First-principles data

At the r2SCAN+D3(BJ) level, C18H10S4 (P-1) (at 6 GPa) shows a first-shell S bond distance (max.) of 1.745 Å and a volumetric change of -21.36 %. According to DFT (r2SCAN), W2MoSiC4 (P3m1) (-1% biaxial strain in the (0001) plane) has a unit-cell edge length a of 3.085 Å, a cell parameter along the c axis of 23.16 Å, a D_calc of 9.390 g/cc, a mean nearest-neighbour (NN) spacing of 1.961 Å, a distance from silicon to the closest atom in its first coordination shell of 1.870 Å and a first-shell Si bond distance (max.) of 1.937 Å. According to hybrid DFT (HSE06), IrSi2 (Fm-3m) has an atomic volume of 15.1 Å³/atom. According to hybrid DFT (HSE06), H4FeO2Br2 (C2/m) (spins up-down-up-down) (remark: doubtful: the run may have ended in a false, metastable or unconverged electronic or spin state) has a highest spin moment of any atom of 3.642 μ_B. At the GFN1-xTB (tight binding) level, TaW3Se8 (P-6m2) shows a near-Fermi-level density of states (DOS, window half-width ≈ 0.4 eV) of 0.342 states/eV per atom. According to PET-OMat-S (machine-learned potential), ferroelectric perovskite cadmium metatitanate (Pna21) (-1.5% biaxial strain in the (010) plane) has a strain energy per atom of 3.872 meV/atom and a mean biaxial stress (tension positive) of -3.681 GPa. At the hybrid DFT (HSE06) level, Pt4In3Sn (I4/mmm) shows a calculated bandgap of 0.00 eV. At the vdW-DF3-opt1 level, Nb5Te2 (I4/mmm) shows an atomic volume of 20.8 Å³/atom. According to DFT (r2SCAN), chalcopyrite CdGeAs2 (I-42d) (at 2 GPa) has an atomic volume of 24.6 Å³/atom. At the hybrid DFT (HSE06) level, Na2MgH4 (I4/mmm) shows a bulk modulus of 32 GPa. According to optPBE-vdW, Ga3In4As4Sb3 (R3m) (at 4 GPa) has a calculated bandgap of 0.00 eV. According to PET-OMat-S (machine-learned potential), Sn3Ge2Si7 (P3m1) (remark: without LO-TO splitting) has a highest phonon wavenumber at q = 0 (without LO–TO splitting) of 454 cm^-1. At the HSE06+D3 level, ZrTiSe2H2Br2 (R3m) (-0.75% biaxial strain in the (0001) plane) shows an atomic volume of 17.8 Å³/atom. According to PET-MAD-S 1.6 (machine-learned potential), GaAl4N2P3 (R3m) (-1.6% biaxial strain in the (10-10) plane) has an atomic volume of 16.0 Å³/atom. According to PET-MAD-S 1.6+D3(BJ) (machine-learned potential), ordered Ge1.5Si1.5N4 (C2) has an atomic volume of 10.3 Å³/atom. At the DFT (PBEsol) level, LiGa3As2Se2 (P-4m2) shows an orientationally averaged effective hole mass (harmonic average) of 0.208 m_0, a Voigt–Reuss–Hill shear modulus of 25.75 GPa, a Hill Young's modulus E_H of 66.01 GPa, a single-crystal elastic constant C11 of 109.2 GPa and a single-crystal elastic constant C12 of 17.34 GPa.